DFT results

## chalcopyrite beryllium silicon nitride
r2SCAN meta-GGA results
largest longitudinal e: 0.11 C/m²
largest longitudinal d: 0.2 pC/N
largest shear d: 0.4 pC/N
size of hydrostatic d: 0.0 pC/N
largest longitudinal g: 3.0 mV m/N
largest thickness coupling k2: 0.0 %

## Pr2SiO4CN2 (space group P-1)
r2SCAN meta-GGA results
electron Frohlich coupling: 3.62
electron polaron binding: 205 meV
electron polaron mass: 3.0 m_e
hole Frohlich coupling: 4.62
hole polaron binding: 263 meV
mean longitudinal polar phonon: 54 meV